cleavage of hydrogen from surface-bound H2O, with OH and H both staying adsorbed, on tetragonal MoSi2(112) terminated by silicon | rev-vdW-DF2 (remark: not checked against measurements) | ΔrE for separately adsorbed species -1.42 eV
SiCl3CH3* dissociation to CH3* and SiCl3* on the silicon-terminated (021) surface of C49-phase TiSi2 (a < c < b setting) | rev-vdW-DF2 (remark: not checked against measurements) | ΔrE for separately adsorbed species -0.70 eV
reaction Ru(EtCp)2* + O* → Ru(cyclo[C(CH2CH3)CCHCHCH])(EtCp)* + OH* on Ru(10-15) | RPBE//rev-vdW-DF2 (remark: this method puts whole depositions too far uphill) | ΔrE for separately adsorbed species -2.03 eV
hydroxylated rutile SnO2(110), with 4.7 terminal OH and 4.7 bridging OH per nm², reaction O-H* + (O)2Sn(NMe2)2* → (O)3Sn(NMe2)* + HNMe2 (later ligand exchange; following O-H* + Sn(NMe2)4 → O-Sn(NMe2)3* + HNMe2 and then O-H* + O-Sn(NMe2)3* → (O)2Sn(NMe2)2* + HNMe2; the grafted Sn is bonded to two O of the surface), 1.29 nm² cell | HSE06-D3(BJ)//r2SCAN+rVV10 (remark: not checked against measurements; sensitive to the slab's thickness; the proton has already passed before the step; the starting fragment isn't quite the equation's) | reaction energy to the separated products 1.96 eV | ΔEr at the best site identified, products at infinite separation 1.07 eV
non-crystalline HfO2 with 6.7 surface OH groups per square nanometer, reaction O-H* + Hf(NMe2)4 → O-Hf(NMe2)3* + HNMe2 (Hf(NMe2)4 = tetrakis(dimethylamido)hafnium) at a full inhibitor layer of methanesulfonic acid (bound by MeSO3H + OH* → CH3SO3* + H2O; 4.2 per nm²), in-plane cell area 1.19 nm² | r2SCAN+rVV10 (remark: not checked against measurements; a surface atom is drawn up, over an unknown barrier; one patch of a glass that a learned potential made; other bonds change too) | ΔE_rxn (separated reactants → adsorbed products) -1.24 eV | energy of the separated products relative to the separated reactants -0.41 eV
reaction Al(C2H5)(acac)* → Al(acac)* + C2H5* on Al/Ir-terminated IrAl(110), acac: acetylacetonate | r2SCAN+rVV10//rev-vdW-DF2 (remark: this method puts whole depositions too far uphill) | ΔrE for separately adsorbed species 0.19 eV
cyclo[CCHCHCHCHCH]* + * → cyclo[CCCHCHCHCH]* + H* over Mo(110) | rev-vdW-DF2 (remark: not checked against measurements) | ΔrE for separately adsorbed species -0.33 eV
W(110) (clean surface), reaction Mo(CO)6 → Mo(CO)6* (between the inhibitors) at a full inhibitor layer of isopropanol (bound by iPrOH → C3H7O* + ½ H2; 4.0 per nm²), less one molecule per cell,, in-plane cell area 1.48 nm² | r2SCAN+rVV10 (remark: not checked against measurements; the inhibitors move aside, over an unknown barrier) | ΔE_rxn (separated reactants → adsorbed products) -4.49 eV